Computed values

| compound | space group | system | method | T_N^MFA (linear response) [K] |
|---|---|---|---|---|
| T-La2CuO4 | I4/mmm | - | r²SCAN linear response, mean field | 475 |
| LaMnSiN3 | Cm | transition: Néel | r²SCAN linear response, mean field | 1119 |
| BaFe2Se4 | #87 | transition: Néel | r²SCAN linear response, mean field | 1921 |
| MnFe2TcO6 | #7 | transition: Néel | r²SCAN linear response, mean field | 932 |
| Na2V2OS2 | I4/mmm | transition: Néel | r²SCAN linear response, mean field | 776 |
| BaMnZnAs2 | #119 | - | r²SCAN linear response, mean field | 573 |
| SrCoH3 | #221 | - | r²SCAN linear response, mean field | 503 |
| LiCuFe2O4 | Pm | - | r²SCAN linear response, mean field | 1206 |
| PbOs2O6 | #162 | transition: Néel | r²SCAN linear response, mean field | 946 |
| MgCoH3 | Pm-3m | - | r²SCAN linear response, mean field | 1331 |
| NaOsO3 | R-3c | - | r²SCAN linear response, mean field | 933 |
| CsReCl4 | #15 | transition: Néel | r²SCAN linear response, mean field | 418 |